r²SCAN gives an ordered PdGe₀.₅Si₀.₅(010) slab in Pmc2₁ (film thickness 6.3 Å) (remark: doubtful: it includes the strain energy of another functional's geometry) a surface energy of 1.55 J/m2.